Computed values

ordered Mg$_{0.25}$Zn$_{0.75}$Se (P$\bar{4}$3m), As dopant on a Zn site, ordered alloy by HSE => nearest-neighbour As–Zn distance, charge state -1 2.52 Å, off-center displacement of As (charge state -1) 0.84 Å